vdW-DF predicts that 6R-TaS₂ (space group R3m, no. 160) has an average DOS within approximately ±0.4 eV of the Fermi level of 0.531 states/eV per atom.
LDA gives the neutral zirconium vacancy (VZr) (3-fold site) in ordered ZrS₁.₅Te₀.₅ (space group P3m1, no. 156) (24 atoms per supercell) (remark: doubtful) an average DOS within approximately ±0.4 eV of the Fermi level of 0.248 states/eV per atom.
PBE gives the neutral hafnium vacancy (VHf) (site 3 of 3) in SnZr₄Hf₃ (space group Pmm2, no. 25) (32 atoms per supercell) an average DOS within approximately ±0.4 eV of the Fermi level of 1.113 states/eV per atom.
r2SCAN+D3(BJ)-ATM gives a neutral niobium-on-molybdenum antisite defect (NbMo) in NbMoS₂Se₂ (space group P3m1, no. 156) (24 atoms per supercell) (remark: doubtful) an average DOS within approximately ±0.4 eV of the Fermi level of 0.449 states/eV per atom.
LDA predicts that YB₁₂ (space group Fm3̄m, no. 225) (remark: doubtful) has an average DOS within approximately ±0.4 eV of the Fermi level of 0.076 states/eV per atom.
LDA gives a neutral C vacancy (site 2 of 2) in Ti4C3N (space group R-3m) (32-atom cell) an average DOS within approximately ±0.4 eV of the Fermi level of 0.282 states/eV per atom.
PBEsol predicts that a tungsten atom occupying a molybdenum lattice site (WMo) in MoTaN₂ (space group P3̄m1, no. 164) (1 of 9 replaced) has an average DOS within approximately ±0.4 eV of the Fermi level of 0.360 states/eV per atom.
r2SCAN+D3(BJ) predicts that the neutral tellurium vacancy (VTe) (site 8 of 8) in W₃NbTe₈ (space group Pm, no. 6) (24 atoms per supercell) has an average DOS within approximately ±0.4 eV of the Fermi level of 0.345 states/eV per atom.
LDA gives Li substituting for Mg in MgMnN2 (space group I-42d) (25% Li) (remark: doubtful) an average DOS within approximately ±0.4 eV of the Fermi level of 0.555 states/eV per atom.
PBE+D3(BJ) predicts that WNbSSe₃ (space group P3m1, no. 156) (remark: doubtful) has an average DOS within approximately ±0.4 eV of the Fermi level of 0.412 states/eV per atom.
optB88-vdW predicts that ZrV2CN2 (space group P3m1) has an average DOS within approximately ±0.4 eV of the Fermi level of 0.667 states/eV per atom.
PBEsol gives a neutral Ti vacancy (next to 3 C and 3 N) in Hf3Ti3C2N4 (space group Cm) (36-atom cell) an average DOS within approximately ±0.4 eV of the Fermi level of 0.248 states/eV per atom.
vdW-DF predicts that Mo₃PtTe₄Se₄ (space group Pm, no. 6) has an average DOS within approximately ±0.4 eV of the Fermi level of 0.361 states/eV per atom.
LDA predicts that Ti6CN5 (space group P-1) has an average DOS within approximately ±0.4 eV of the Fermi level of 0.388 states/eV per atom.
LDA predicts that S substituting for P (next to 6 Ru and 3 Sc) in ScRuP (space group P-62m) (16.7% S) has an average DOS within approximately ±0.4 eV of the Fermi level of 0.436 states/eV per atom.
r2SCAN gives rock salt VC (space group Fm3̄m, no. 225) an average DOS within approximately ±0.4 eV of the Fermi level of 0.536 states/eV per atom.